DFT results

Task: estimate the r2SCAN meta-GGA result for Ba12MgAg6 (No. 204).
Answer: E_form -0.2 eV/atom

Q: What does r2SCAN meta-GGA give for ScMg6Zr (No. 123)?
A: The E_form is 0.0 eV/atom.